Computed values

monoclinic Bi1 F1 Ni1 O2 (Cc) by HSE -> average altermagnetic splitting ⟨ΔE⟩ from HSE06 0.055 eV
α-Fe2O(PO4) by a study of an altermagnet's splitting in HSE06 (with r²SCAN+U's k-mesh correction) (remark: from a coarse k-mesh) -> average altermagnetic splitting ⟨ΔE⟩ from HSE06 0.002 eV